{"formula": "zirconium molybdenum telluride ZrMoTe4", "sg": "Pmmn", "xc": "DFT-HSE06", "remark": "doubtful: it includes the strain energy of another functional's geometry", "energy of formation [eV/atom]": -0.55}
{"formula": "Al2Co", "sg": "P4/mmm", "xc": "r2SCAN+rVV10", "energy of formation [eV/atom]": -0.35}
{"formula": "SrCaZnGa", "sg": "F-43m", "xc": "OFR2", "energy of formation [eV/atom]": -0.29}
{"formula": "TaNiCuAl", "sg": "F-43m", "xc": "DFT-PBEsol", "energy of formation [eV/atom]": -0.28}
{"formula": "intermetallic CoRh2Ni", "sg": "I-4m2", "xc": "RPA@PBEsol", "remark": "doubtful: it includes the strain energy of another functional's geometry", "energy of formation [eV/atom]": 0.05}
{"formula": "ordered Cs1.5Rb0.5N3I", "sg": "P4", "xc": "DFT (LDA)", "energy of formation [eV/atom]": -0.92}
{"formula": "MgSc2Sn", "sg": "P4/mmm", "xc": "OFR2", "energy of formation [eV/atom]": -0.44}
{"formula": "silver mercury indium selenide AgHg2InSe4", "sg": "I-42m", "xc": "DFT (LDA)", "energy of formation [eV/atom]": -0.28}
{"formula": "Al5As4Sb", "sg": "R3m", "xc": "DFT-PBEsol", "energy of formation [eV/atom]": -0.35}
{"formula": "Fe6AlGaSi4", "sg": "I4/mmm", "xc": "DFT-r2SCAN", "energy of formation [eV/atom]": -0.21}
{"formula": "intermetallic RuIr3", "sg": "Pmmm", "xc": "DFT (LDA)", "energy of formation [eV/atom]": -0.02}
{"formula": "ordered WSe0.25S0.75Te", "sg": "Pm", "xc": "r2SCAN+rVV10", "energy of formation [eV/atom]": -0.42}